First-principles data

rhombohedral ordered GaSe0.5S0.5 in R3m
functional: LDA
theoretical energy band gap: 1.05 eV

rhombohedral InZn5 in R32, point defect Al_Zn (9-fold site), on 1 of 20 sublattice sites
functional: PBE
remark: doubtful
near-Fermi-level density of states (DOS, window half-width ≈ 0.4 eV): 0.266 states/eV per atom

monoclinic Al5Cu4Au in Cm, (010) face, d_slab = 4.1 Å
functional: BLYP
remark: doubtful: it includes the strain energy of another functional's geometry
specific surface energy: 0.78 J m-2

trigonal NbLiO3, (11-20) face, d_slab = 5.2 Å
functional: HSE06@PBE
valence band maximum below the vacuum level: 7.50 eV